DFT results

r²SCAN run on Sn₂Sr in Pnma finished: compression modulus = 27 GPa
PBEsol run on ZrY₃O in Pm-3m finished: compression modulus = 81 GPa
PBEsol run on RhKO₂ in P-3m1 finished: compression modulus = 122 GPa
MACE-MPA-0 (machine-learned potential) run on Pd₅Ti in Cmmm finished: compression modulus = 166 GPa
PBEsol run on LiCsI₂ in P4/nmm finished: compression modulus = 12 GPa
PBEsol run on Rb2Sc2F4Br3Cl in I4mm finished: compression modulus = 42 GPa
Stillinger-Weber (force field) run on Cd2Zn3Te5 in R3m finished: compression modulus = 49 GPa
PET-OMAD-S (machine-learned potential) run on Al₂CuTa in P4/mmm finished: compression modulus = 144 GPa
PET-OMat-S (machine-learned potential) run on Au₃Mg₂Ca in P4/mmm finished: compression modulus = 65 GPa
PET-OMat-S (machine-learned potential) run on YScAlN3 in P3m1 finished: compression modulus = 186 GPa
PET-OMAD-S (machine-learned potential) run on In3Ga2Sb5 in I-4m2 finished: compression modulus = 44 GPa
MACE-MPA-0 (machine-learned potential) run on HfFe4Pd in F-43m finished: compression modulus = 192 GPa